{"compound": "ordered AlAs0.5P0.5", "space_group": "P-4m2", "method": "PW91", "mixing enthalpy with respect to F-43m AlP and F-43m AlAs [meV per atom]": 7.528}